## CrO6RhTe (P42nm, tetragonal)
r2SCAN+U results
largest atomic moment: 2.40 μB
magnetisation: 0.00 T
lead of parallel spins over the best other order: -3 meV per magnetic atom

## F6Li2Rh (P42/mnm, tetragonal)
DFT-PBE results
largest atomic moment: 0.53 μB
magnetisation: 0.11 T
size of the spin polarisation at Fermi level: 100 %
lead of parallel spins over the best other order: 4 meV per magnetic atom

## Fe4PSe3 (P4mm, tetragonal)
r2SCAN+rVV10 results
largest atomic moment: 2.90 μB
magnetisation: 0.00 T
size of the spin polarisation at Fermi level: 0.0 %
lead of parallel spins over the best other order: -261.3 meV per magnetic atom

## MnReF6 (R-3)
r2SCAN+U results
largest atomic moment: 4.26 μB
magnetisation: 0.21 T